Simulation summary

the aqueous oxidation of the Ge-H bond of GeH2(SiH3)-H (a cluster model of SiGe) by H2O2, 3 further explicit waters, etchant at 1 mol/L, one-step oxidation by r2SCAN-D4/SMD//B3LYP-D4 (remark: this method missed its lab check) => Gibbs energy of the reactant complex relative to the separated reactants (25 °C) 28.3 kJ/mol, Gibbs energy of the transition state relative to the separated reactants (Ge-O forms, H-O forms, Ge-H breaks, O-O breaks and 4 H transfers, 25 °C) 92.1 kJ/mol, Gibbs energy of the product complex relative to the separated reactants (25 °C) -335.2 kJ/mol
Ta–O bond cleavage in TaO(OH)2-OTaO(OH)2 (a cluster model of Ta2O5) by F⁻ in aqueous solution, with 3 extra explicit water molecules and 1 M etchant, route where the new group first attaches to the metal by ωB97M-V/SMD//B3LYP-D4 (remark: this method missed its lab check; includes the metal's uptake of water; the metal may hold too few waters; forms with a further bridge, which can be much lower, were left out) => Gibbs energy of the reactant complex relative to the separated reactants (25 °C) -57.1 kJ/mol, Gibbs energy of the first transition state relative to the separated reactants (Ta-F forms, 25 °C) -43.1 kJ/mol, Gibbs energy of the intermediate relative to the separated reactants (with the bond whole and a new group other than water on the metal, 25 °C) -94.5 kJ/mol, Gibbs energy of the second transition state relative to the separated reactants (Ta-O breaks, 25 °C) -37.4 kJ/mol, Gibbs energy of the product complex relative to the separated reactants (25 °C) -70.6 kJ/mol
rupture of the Si–N linkage upon HF2⁻ attack on Si(NH2)2F–NHSiH3 (a molecular model of silicon nitride) in aqueous media, associative pathway, 2 additional explicit waters, etchant concentration 1 mol/L by LC-ωPBE-D3(BJ)/SMD//B3LYP-D4 (remark: this method missed its lab check) => Gibbs energy of the reactant complex relative to the separated reactants (25 °C) 23.7 kJ/mol, Gibbs energy of the first transition state relative to the separated reactants (Si-F forms, 25 °C) 50.7 kJ/mol, Gibbs energy of the first intermediate relative to the separated reactants (adduct, 25 °C) 12.5 kJ/mol, Gibbs energy of the second transition state relative to the separated reactants (2 H transfers, 25 °C) 12.4 kJ/mol, Gibbs energy of the second intermediate relative to the separated reactants (adduct, 25 °C) -27.3 kJ/mol, Gibbs energy of the third transition state relative to the separated reactants (Si-F forms, 25 °C) 34.5 kJ/mol
B–N bond scission in B(OH)2-NHSiH3, a molecular model of SiBN, via acidic hydrolysis with H3O⁺ in water, associative pathway, 3 additional explicit waters, etchant concentration 1 mol/L by ωB97M-V/C-PCM//B3LYP-D4 (remark: this method missed its lab check) => Gibbs energy of the reactant complex relative to the separated reactants (25 °C) 38.2 kJ/mol, Gibbs energy of the first transition state relative to the separated reactants (B-O forms, 25 °C) 41.8 kJ/mol, Gibbs energy of the first intermediate relative to the separated reactants (adduct, 25 °C) 23.8 kJ/mol, Gibbs energy of the second intermediate relative to the separated reactants (adduct, 25 °C) 33.7 kJ/mol, Gibbs energy of the third transition state relative to the separated reactants (B-N breaks, 25 °C) 48.4 kJ/mol, Gibbs energy of the product complex relative to the separated reactants (25 °C) -22.9 kJ/mol
Si-Si bond oxidation by H2O2 in water (silicon cluster model Si(OH)3-SiH3), 1 further explicit water, etchant at 1 mol/L, multistep oxidation by r2SCAN-D4/SMD//B3LYP-D4 (remark: this method missed its lab check) => Gibbs energy of the reactant complex relative to the separated reactants (25 °C) 19.8 kJ/mol, Gibbs energy of the first transition state relative to the separated reactants (Si-O forms and 2 H transfers, 25 °C) 91.6 kJ/mol, Gibbs energy of the intermediate relative to the separated reactants (adduct, 25 °C) 49.3 kJ/mol, Gibbs energy of the second transition state relative to the separated reactants (Si-O forms, Si-Si breaks, O-O breaks and H transfer, 25 °C) 49.1 kJ/mol, Gibbs energy of the product complex relative to the separated reactants (25 °C) -526.2 kJ/mol
aqueous cleavage of the Si-O bond of Si(OH)3-OB(OH)3⁻ (a cluster model of borosilicate glass) by F⁻, associative pathway, 3 additional explicit waters, etchant concentration 1 mol/L by r2SCAN-D4/SMD//B3LYP-D4 (remark: this method missed its lab check; continuum solvation is poor at so high a charge) => Gibbs energy of the reactant complex relative to the separated reactants (25 °C) 9.6 kJ/mol, Gibbs energy of the first transition state relative to the separated reactants (Si-F forms, 25 °C) 53.8 kJ/mol, Gibbs energy of the first intermediate relative to the separated reactants (adduct, 25 °C) 48.4 kJ/mol, Gibbs energy of the second intermediate relative to the separated reactants (adduct, 25 °C) 62.7 kJ/mol, Gibbs energy of the third transition state relative to the separated reactants (Si-O breaks, 25 °C) 69.1 kJ/mol, Gibbs energy of the product complex relative to the separated reactants (25 °C) 28.0 kJ/mol
cleavage of the Ge–Ge bond in the Ge cluster model GeF3-GeH3 by aqueous OH⁻, associative pathway, 3 additional explicit waters, etchant concentration 1 mol/L by ωB97M-V/SMD//B3LYP-D4 (remark: this method missed its lab check) => Gibbs energy of the reactant complex relative to the separated reactants (25 °C) 33.7 kJ/mol, Gibbs energy of the intermediate relative to the separated reactants (adduct, 25 °C) -62.5 kJ/mol, Gibbs energy of the second transition state relative to the separated reactants (Ge-O forms, Ge-Ge breaks and H transfer, 25 °C) 75.2 kJ/mol, Gibbs energy of the product complex relative to the separated reactants (25 °C) -73.5 kJ/mol
aqueous cleavage of the Si-N bond of Si(SiH3)(NH2)2-NHSiH3 (a cluster model of silicon-rich nitride) by HF2⁻, associative pathway, 3 additional explicit waters, etchant concentration 1 mol/L by PBE0-D3(BJ)/SMD//B3LYP-D4 (remark: this method missed its lab check) => Gibbs energy of the reactant complex relative to the separated reactants (25 °C) 23.9 kJ/mol, Gibbs energy of the first transition state relative to the separated reactants (Si-F forms, 25 °C) 35.5 kJ/mol, Gibbs energy of the first intermediate relative to the separated reactants (adduct, 25 °C) -27.2 kJ/mol, Gibbs energy of the second transition state relative to the separated reactants (Si-F forms, 25 °C) 38.5 kJ/mol, Gibbs energy of the second intermediate relative to the separated reactants (adduct, 25 °C) 10.2 kJ/mol, Gibbs energy of the third transition state relative to the separated reactants (H transfer, 25 °C) 27.3 kJ/mol
aqueous H2O2/H3O⁺ oxidation of the Ga-P bond in the GaP model cluster Ga(OH)2(H2O)-PH2, stepwise oxidation by 1 molar preassociated etchant with 3 added explicit waters by PBE0-D3(BJ)/SMD//B3LYP-D4 (remark: this method missed its lab check; includes the metal's uptake of water; the metal may hold too few waters) => Gibbs energy of the reactant complex relative to the separated reactants (25 °C) -42.8 kJ/mol, Gibbs energy of the first transition state relative to the separated reactants (P-O forms, O-O breaks and 2 H transfers, 25 °C) 46.5 kJ/mol, Gibbs energy of the first intermediate relative to the separated reactants (with the bond whole and no new group other than water on the metal after the oxidant has split, 25 °C) -361.9 kJ/mol, Gibbs energy of the second transition state relative to the separated reactants (H transfer, 25 °C) -361.3 kJ/mol, Gibbs energy of the second intermediate relative to the separated reactants (with the bond whole and no new group other than water on the metal after the oxidant has split, 25 °C) -369.8 kJ/mol, Gibbs energy of the third transition state relative to the separated reactants (Ga-O forms, 25 °C) -349.0 kJ/mol
the aqueous cleavage of the Ge-Si bond of Ge(GeH3)2(OH)-SiH3 (a cluster model of SiGe) by HF, 3 further explicit waters, etchant at 1 mol/L, direct path with no adduct by LC-ωPBE-D3(BJ)/SMD//B3LYP-D4 (remark: this method missed its lab check) => Gibbs energy of the reactant complex relative to the separated reactants (25 °C) 16.3 kJ/mol, Gibbs energy of the transition state relative to the separated reactants (Ge-F forms, Ge-Si breaks and 2 H transfers, 25 °C) 163.9 kJ/mol, Gibbs energy of the product complex relative to the separated reactants (25 °C) -4.2 kJ/mol
HF pathway for Si–O cleavage of the SiO_xN_y model cluster Si(OSiH3)2(NH2)-OSiH3 in water, associative pathway, 3 additional explicit waters, etchant concentration 1 mol/L by LC-ωPBE-D3(BJ)/SMD//B3LYP-D4 (remark: this method missed its lab check) => Gibbs energy of the reactant complex relative to the separated reactants (25 °C) 17.4 kJ/mol, Gibbs energy of the first transition state relative to the separated reactants (Si-F forms, 25 °C) 31.4 kJ/mol, Gibbs energy of the first intermediate relative to the separated reactants (adduct, 25 °C) -25.1 kJ/mol, Gibbs energy of the second transition state relative to the separated reactants (Si-O forms, 25 °C) -0.8 kJ/mol, Gibbs energy of the second intermediate relative to the separated reactants (adduct, 25 °C) -14.5 kJ/mol, Gibbs energy of the third transition state relative to the separated reactants (3 H transfers, 25 °C) 16.2 kJ/mol
reaction of HF with VO(OH)2–OVO(OH)2 (model compound for V2O5) that cleaves the V–O linkage in aqueous solution, with 3 extra explicit water molecules and 1 M etchant, route where the new group first attaches to the metal by ωB97M-V/C-PCM//B3LYP-D4 (remark: this method missed its lab check; includes the metal's uptake of water; the metal may hold too few waters; forms with a further bridge, which can be much lower, were left out) => Gibbs energy of the reactant complex relative to the separated reactants (25 °C) 40.7 kJ/mol, Gibbs energy of the first transition state relative to the separated reactants (V-F forms, 25 °C) 40.7 kJ/mol, Gibbs energy of the intermediate relative to the separated reactants (with the bond whole and a new group other than water on the metal, 25 °C) 6.7 kJ/mol, Gibbs energy of the second transition state relative to the separated reactants (V-O breaks, 25 °C) 73.7 kJ/mol, Gibbs energy of the product complex relative to the separated reactants (25 °C) 48.7 kJ/mol
the aqueous cleavage of the Sn-O bond of Sn(OH)3-OIn(OH)2(H2O) (a cluster model of an oxide of In, Ga, Zn or Sn, such as IGZO or ITO) by F⁻, 3 further explicit waters, etchant at 1 mol/L, a path on which the metal first binds the new group by r2SCAN-D4/SMD//B3LYP-D4 (remark: this method missed its lab check; includes the metal's uptake of water; the metal may hold too few waters; forms with a further bridge, which can be much lower, were left out) => Gibbs energy of the reactant complex relative to the separated reactants (25 °C) -65.7 kJ/mol, Gibbs energy of the first transition state relative to the separated reactants (Sn-F forms, 25 °C) -46.6 kJ/mol, Gibbs energy of the intermediate relative to the separated reactants (with the bond whole and a new group other than water on the metal, 25 °C) -105.5 kJ/mol, Gibbs energy of the second transition state relative to the separated reactants (Sn-O breaks, 25 °C) -62.1 kJ/mol, Gibbs energy of the product complex relative to the separated reactants (25 °C) -66.6 kJ/mol
Ge-O bond breaking by H2O2(aq), without O-O scission, in GeO2 modeled as a GeCl3-OGeH3 cluster, associative pathway, 3 additional explicit waters, etchant concentration 1 mol/L by PBE0-D3(BJ)/SMD//B3LYP-D4 (remark: this method missed its lab check) => Gibbs energy of the reactant complex relative to the separated reactants (25 °C) 29.8 kJ/mol, Gibbs energy of the first transition state relative to the separated reactants (Ge-O forms, 25 °C) 50.9 kJ/mol, Gibbs energy of the first intermediate relative to the separated reactants (adduct, 25 °C) 32.8 kJ/mol, Gibbs energy of the second transition state relative to the separated reactants (H transfer, 25 °C) 44.4 kJ/mol, Gibbs energy of the second intermediate relative to the separated reactants (adduct, 25 °C) 38.2 kJ/mol, Gibbs energy of the third transition state relative to the separated reactants (H transfer, 25 °C) 44.8 kJ/mol
the aqueous cleavage of the Si-N bond of Si(NH2)3-N(SiH3)2 (a cluster model of silicon nitride) by water (helped by HF), 3 further explicit waters, etchant at 1 mol/L, associative path by ωB97M-V/C-PCM//B3LYP-D4 (remark: this method missed its lab check) => Gibbs energy of the reactant complex relative to the separated reactants (25 °C) 16.3 kJ/mol, Gibbs energy of the first transition state relative to the separated reactants (Si-O forms, 25 °C) 40.1 kJ/mol, Gibbs energy of the first intermediate relative to the separated reactants (adduct, 25 °C) 6.2 kJ/mol, Gibbs energy of the second transition state relative to the separated reactants (2 H transfers, 25 °C) 21.6 kJ/mol, Gibbs energy of the second intermediate relative to the separated reactants (adduct, 25 °C) 12.5 kJ/mol, Gibbs energy of the third transition state relative to the separated reactants (2 H transfers, 25 °C) 24.8 kJ/mol
Si–N bond-breaking reaction between H3PO4 and Si(OH)3-NHSi(OH)3 (silicon nitride in the cluster approximation) under aqueous conditions, associative pathway, 3 additional explicit waters, etchant concentration 1 mol/L by LC-ωPBE-D3(BJ)/SMD//B3LYP-D4 (remark: this method missed its lab check) => Gibbs energy of the reactant complex relative to the separated reactants (25 °C) 17.8 kJ/mol, Gibbs energy of the first transition state relative to the separated reactants (Si-O forms, 25 °C) 37.1 kJ/mol, Gibbs energy of the intermediate relative to the separated reactants (adduct, 25 °C) 11.8 kJ/mol, Gibbs energy of the second transition state relative to the separated reactants (Si-N breaks, 25 °C) 32.5 kJ/mol, Gibbs energy of the product complex relative to the separated reactants (25 °C) -50.7 kJ/mol
the aqueous oxidation of the Ge-H bond of GeH(GeH3)2-H (a cluster model of germanium) by ClO⁻, 3 further explicit waters, etchant at 1 mol/L, one-step oxidation by r2SCAN-D4/SMD//B3LYP-D4 (remark: this method missed its lab check) => Gibbs energy of the reactant complex relative to the separated reactants (25 °C) 30.5 kJ/mol, Gibbs energy of the transition state relative to the separated reactants (Ge-O forms, H-O forms, Ge-H breaks and O-Cl breaks, 25 °C) 75.6 kJ/mol, Gibbs energy of the product complex relative to the separated reactants (25 °C) -312.5 kJ/mol
the aqueous cleavage of the Si-Si bond of Si(OH)3-SiH3 (a cluster model of silicon) by OH⁻, no further explicit waters, etchant at 1 mol/L, associative path by PBE0-D3(BJ)/SMD//B3LYP-D4 (remark: this method missed its lab check; with so few waters the separated reactants lie too high, so the etchant seems too reactive) => Gibbs energy of the reactant complex relative to the separated reactants (25 °C) -60.1 kJ/mol, Gibbs energy of the first transition state relative to the separated reactants (Si-O forms, 25 °C) -1.0 kJ/mol, Gibbs energy of the first intermediate relative to the separated reactants (adduct, 25 °C) -35.9 kJ/mol, Gibbs energy of the second intermediate relative to the separated reactants (with the bond broken and a new group on the center, 25 °C) -78.1 kJ/mol, Gibbs energy of the third transition state relative to the separated reactants (H transfer, 25 °C) -69.9 kJ/mol, Gibbs energy of the product complex relative to the separated reactants (25 °C) -130.9 kJ/mol
In-N bond breaking by OH⁻(aq) in InN modeled as an In(OH)2(H2O)-NH2 cluster, explicit solvation by 3 extra waters, 1 molar etchant, hydrolytic mechanism by ωB97M-V/C-PCM//B3LYP-D4 (remark: this method missed its lab check; includes the metal's uptake of water; the metal may hold too few waters) => Gibbs energy of the reactant complex relative to the separated reactants (25 °C) -37.2 kJ/mol, Gibbs energy of the transition state relative to the separated reactants (In-N breaks, 25 °C) -14.0 kJ/mol, Gibbs energy of the product complex relative to the separated reactants (25 °C) -15.2 kJ/mol
HF2⁻ attack on Ge(SiH3)2(OH)–H (molecular model of SiGe) in water with rupture of the Ge–H bond, reactants plus 3 explicit H2O, etchant conc. 1 M, direct non-adduct route by LC-ωPBE-D3(BJ)/SMD//B3LYP-D4 (remark: this method missed its lab check) => Gibbs energy of the reactant complex relative to the separated reactants (25 °C) 22.7 kJ/mol, Gibbs energy of the transition state relative to the separated reactants (Ge-F forms, Ge-H breaks and H transfer, 25 °C) 119.3 kJ/mol, Gibbs energy of the product complex relative to the separated reactants (25 °C) 6.3 kJ/mol
the aqueous oxidation of the Si-Si bond of Si(OH)-Si across the dimer of a nine-atom cage cut from Si(100) and capped with H (a cluster model of silicon) by H2O2, 3 further explicit waters, etchant at 1 mol/L, multistep oxidation by ωB97M-V/C-PCM//B3LYP-D4 (remark: this method missed its lab check) => Gibbs energy of the reactant complex relative to the separated reactants (25 °C) 25.7 kJ/mol, Gibbs energy of the intermediate relative to the separated reactants (adduct, 25 °C) 79.9 kJ/mol, Gibbs energy of the second transition state relative to the separated reactants (Si-O forms, Si-Si breaks, O-O breaks and 2 H transfers, 25 °C) 96.3 kJ/mol, Gibbs energy of the product complex relative to the separated reactants (25 °C) -492.5 kJ/mol
the aqueous cleavage of the Si-O bond of Si(OSi(OH)3)(OH)2-OSi(OH)3 (a cluster model of SiO2) by acid hydrolysis with H3O⁺, 3 further explicit waters, etchant at 1 mol/L, associative path by r2SCAN-D4/SMD//B3LYP-D4 (remark: this method missed its lab check; probably too high, as the hydronium must stay beside the bond) => Gibbs energy of the reactant complex relative to the separated reactants (25 °C) 13.3 kJ/mol, Gibbs energy of the first transition state relative to the separated reactants (Si-O forms, 25 °C) 73.4 kJ/mol, Gibbs energy of the intermediate relative to the separated reactants (adduct, 25 °C) 67.2 kJ/mol, Gibbs energy of the second transition state relative to the separated reactants (Si-O breaks and 2 H transfers, 25 °C) 75.3 kJ/mol, Gibbs energy of the product complex relative to the separated reactants (25 °C) 39.3 kJ/mol
aqueous-phase Ge–Ge cleavage reaction of Ge(GeH3)3-GeH3 (a cluster model for Ge) with HF, reactants plus 3 explicit H2O, etchant conc. 1 M, direct non-adduct route by ωB97M-V/C-PCM//B3LYP-D4 (remark: this method missed its lab check) => Gibbs energy of the reactant complex relative to the separated reactants (25 °C) 46.4 kJ/mol, Gibbs energy of the transition state relative to the separated reactants (Ge-F forms, Ge-Ge breaks and 4 H transfers, 25 °C) 193.1 kJ/mol, Gibbs energy of the product complex relative to the separated reactants (25 °C) 61.8 kJ/mol
aqueous cleavage of the Si-O bond of Si(OH)3-OCH3 (a cluster model of deposited SiO2) by OH⁻, associative pathway, 3 additional explicit waters, etchant concentration 1 mol/L by ωB97M-V/SMD//B3LYP-D4 (remark: this method missed its lab check) => Gibbs energy of the reactant complex relative to the separated reactants (25 °C) -10.3 kJ/mol, Gibbs energy of the first transition state relative to the separated reactants (Si-O forms, 25 °C) 37.3 kJ/mol, Gibbs energy of the intermediate relative to the separated reactants (adduct, 25 °C) 4.3 kJ/mol, Gibbs energy of the second transition state relative to the separated reactants (Si-O breaks, 25 °C) 31.4 kJ/mol, Gibbs energy of the product complex relative to the separated reactants (25 °C) -11.6 kJ/mol